compound & symmetry & case & method & remark & result & expt. \\
\hline
Hf2N4NbZr(1 0 0) slab & I-4m2 & film 6.7 angstroms in thickness & GGA-PBEsol & - & electron work function 2.44 eV & - \\
Al2AsIn2PSb2 & Cmm2 & - & MACE-MPA-0 (machine-learned potential) & - & volume 28.5 Å^3/atom & - \\
neptunium diarsenide (NpAs2) & P4/nmm & - & SCAN+rVV10 & - & average DOS within approximately ±0.2 eV of the Fermi level 2.483 states/eV per atom; near-EF spin polarization 89.77 %; highest spin moment of any atom 3.265 μ_B & ordered moment = 1.45 μB (single crystal, for Np, ferromagnetic phase below 18 K, moments along c, neutron diffraction) \\
SrY3Zn4 & P4/mmm & neutral missing yttrium atom (site 2 of 3), 32 atoms per supercell & r²SCAN & - & average displacement of first-nearest-neighbor atoms away from the defect site 0.001 Å; max. displacement of host atoms 0.276 Å & - \\
NbFeNi2 & I4/mmm & - & GGA-PBEsol & - & incompressibility 220 GPa & - \\
InIrRhZr & I-4m2 & substitutional cobalt impurity at the iridium site, 1 of 8 replaced & HSE12s & - & average DOS within approximately ±0.4 eV of the Fermi level 0.206 states/eV per atom & - \\
tantalum disulphide (TaS2) & R-3m & substitutional scandium impurity at the tantalum site, x_Sc = 25% & HSE06+D3(BJ) & - & average DOS within approximately ±0.4 eV of the Fermi level 0.240 states/eV per atom & - \\
GaSc5Te4 & I4/m & - & r²SCAN & - & formation energy per atom -1.22 eV/atom & - \\
CaMoO3 & Pnma & substitutional antimony impurity at the molybdenum site, 1 of 8 replaced & GGA-PBEsol & - & average DOS within approximately ±0.4 eV of the Fermi level 0.414 states/eV per atom & - \\
CuPdPt2Sc4 & R-3m & - & GGA-PBEsol & - & average DOS within approximately ±0.4 eV of the Fermi level 0.668 states/eV per atom & - \\
RuTa2(1 1 0) slab & P4/mmm & film 4.5 angstroms in thickness & HSE & - & calculated electronic band gap 0.00 eV & - \\
CCrNNb & R3m & - & OFR2 & - & average DOS within approximately ±0.4 eV of the Fermi level 0.274 states/eV per atom; near-EF spin polarization -32.00 %; highest spin moment of any atom 2.309 μ_B & - \\
Po2As2Se & C2/m & - & PET-MAD-S 1.6+D3(BJ) (machine-learned potential) & - & volume 27.3 Å^3/atom & - \\
B2CaGa2O7 & R-3c & - & GGA-PBEsol & - & volume 13.7 Å^3/atom & - \\
C2HfN2Zr3 & Pmm2 & substitutional molybdenum impurity at the zirconium site (site 3 of 3), 1 of 12 replaced & r²SCAN+SOC & - & average DOS within approximately ±0.4 eV of the Fermi level 0.253 states/eV per atom & - \\
Ag4InS8Y3 & C2/m & substitutional copper impurity at the silver site (site 1 of 3), 1 of 8 replaced & GGA-PBEsol & - & calculated largest gap near EF 0.803 eV; calculated highest occupied to lowest unoccupied eigenvalue gap 0.803 eV & - \\
Pt4Si4Zr3 & C2/m & substitutional gallium impurity at the silicon site (next to 6 Pt and 3 Zr), 1 of 12 replaced & GGA-PBEsol & doubtful: it relaxed to a cell whose proportions differ from the given one's by over 8% & substitution energy 0.46 eV & - \\
OS2W & Cmme & - & vdW-DF3-opt1 & - & calculated electronic band gap 0.00 eV & - \\
Sc4Ru3In & P4/mmm & Mg substituting for Sc, 1 in 16 & r²SCAN+SOC & doubtful: it includes the strain energy of another functional's geometry & substitution energy 1.18 eV & - \\
Fr2Te3(1 1 0) slab & Cmc21 & film 20.8 angstroms in thickness & r²SCAN & - & IP 4.05 eV & - \\
CN2Ti2V & I4/mmm & - & BLYP & - & average DOS within approximately ±0.4 eV of the Fermi level 0.447 states/eV per atom & - \\
Li4CuNBr2 & Immm & (100) surface, 5.5 Å film & HSE & doubtful: it includes the strain energy of another functional's geometry & surface energy σ 0.78 J m⁻² & - \\
Sr3CaMgIn3 & R3m & - & r²SCAN & - & polycrystalline shear wave velocity 2.100 km/s; θD^el 216.8 K & - \\
Ba2O9Ru3Sr & R-3m & - & MS1 & doubtful: it includes the strain energy of another functional's geometry & formation energy per atom -1.89 eV/atom & - \\
Fe2Mn5 & C2/c & - & GGA-PBEsol & - & formation energy per atom -0.07 eV/atom & - \\
CdZn2Te3 & Cmc21 & (100) surface, 13.1 Å film & GGA-PBEsol & - & calculated electronic band gap 1.70 eV & - \\
AuCu2GeTe4 & I-42m & substitutional sulfur impurity at the tellurium site, 1 of 16 replaced & r²SCAN & - & average DOS within approximately ±0.4 eV of the Fermi level 0.424 states/eV per atom & - \\
BaSr2Pd & Cmcm & Na substituting for Sr, 1 in 12 & HSE & - & substitution energy 0.28 eV & - \\
Au3Zn & R-3m & substitutional platinum impurity at the gold site (next to 9 Au and 3 Zn), x_Pt = 16.7% & r²SCAN & - & average DOS within approximately ±0.4 eV of the Fermi level 0.314 states/eV per atom & - \\
Se4SnZr & C2/m & sheet, 2 monolayers & rev-vdW-DF2 & - & electron work function 6.08 eV & - \\
Cu5Si & P-62m & - & PET-OMAD-S (machine-learned potential) & - & formation energy per atom -0.10 eV/atom & - \\
B2F8V & C2/m & neutral fluorine self-interstitial, 33 atoms per supercell & HISS & - & calculated highest occupied to lowest unoccupied eigenvalue gap 3.556 eV; M_tot per cell 8 μ_B; highest spin moment of any atom 2.477 μ_B & - \\